DFT results

r2SCAN+rVV10 run on clean W(110), surface W atom (bonded to H and 10 W, and to C of the adsorbate; level with the adsorbate-free surface's top heavy atom) beside intact adsorbed MeCHO, surface coverage 0.88 nm⁻² finished: tungsten–hydrogen bond length = 1.96 angstrom, smallest bonded W–W distance = 2.66 angstrom, largest bonded W–W distance = 3.31 angstrom, distance from surface W to the bonded C atom of the adsorbate = 2.29 angstrom